Computed values

[r2SCAN+rVV10] one P atom on suspended single-layer hexagonal BN containing a one-ring (six-atom) vacancy with 6 edge atoms each passivated by a single H, at a site where it displaces an atom of the sheet (remark: bonds of the sheet break open): out-of-plane distance from the sheet's midplane = 1.66 angstrom, in-plane distance from the defect centre = 1.50 angstrom, minimum interatomic distance d_min between guest phosphorus and the sheet's hydrogen = 1.42 angstrom, minimum interatomic distance d_min between guest phosphorus and the sheet's boron = 1.97 angstrom
[r2SCAN+rVV10] bare Ru(0001), band of the antisymmetric deformation of CH3 bonded to Si (the lower in wavenumber of 2 such; one mode per cell) at the reacting site after the step SiMe3* → SiMe2* + Me* (earlier: SiMe3(NMe2) dissociates at its bond to NMe2), 1.0 nm² cell (remark: not checked against measurements; the product may have lower forms): infrared intensity per cell for polarization perpendicular to the surface = 0.1 km/mol
[r2SCAN+rVV10] bare, unpassivated (-111) surface of the monoclinic polymorph of HfO2, surface O atom (bonded to 2 Hf, and to S of the adsorbate; 0.2 Å above the adsorbate-free surface's top heavy atom) beside reacted SOCl2 (split into ClOS (on Hf and O) and Cl (on Hf)), coverage 0.76 × 10¹⁴ cm⁻² (remark: other products may be lower): shortest O-Hf bond distance = 2.24 angstrom, d_max(O–Hf) = 2.43 angstrom, O–S(ads) bond length = 1.53 angstrom
[PBEsol on HSE06 geometries] gallium nitride, In-for-Ga substitution neighboring a Be-for-Ga substitution, charge 0, spin 1/2, about C1 symmetry, nucleus: Ga with 4 N at 1.91 to 1.94 Å, 1.94 Å from the atom with the most spin: CQ(⁶⁹Ga) = 10.4 MHz, integrated spin magnetization in the atom's Voronoi volume = -0.001 electrons
[PBEsol] Sn-decorated Σ11 (113)[1-10] STGB of FCC Rh, solute concentration per unit boundary area: 1.19 nm⁻² (remark: the same calculation in r2SCAN missed its lab check): ΔE_seg of the lowest-energy segregation site vs. the most stable bulk Rh site (negative = favourable) = -0.32 eV
[harmonic transition-state theory on r2SCAN+rVV10//rev-vdW-DF2] dissociation of adsorbed HCOOH into adsorbed HCOO and H on I-precovered Mo(321) (5.4 I atoms per nm²), periodic surface cell of 1.11 square nanometres (remark: the same calculation in rev-vdW-DF2 missed its lab check on clean surfaces' barriers; any barrier to entering the layer is left out): decadic logarithm of the reactive sticking coefficient at 300 °C in the absence of blocking by the layer = -0.3
[PBEsol on r2SCAN geometries] titanium disilicide (Cmcm), Zn diffusion by exchange with a vacancy, Si-site substitution plus Si vacancy, a < c < b cell convention (remark: the same calculation in r2SCAN missed its lab check): activation energy for diffusion with a frozen-in vacancy concentration = 0.82 eV
[rev-vdW-DF2//r2SCAN+rVV10] Si(111), with one OH on each top Si atom, after replacing 7.8 OH per nm² by Cl, 1.15 nm² cell (remark: r2SCAN+rVV10 missed its lab check on level shifts): E_vac(modified) − E_vac(unmodified), each relative to the potential deep in the slab = 1.39 eV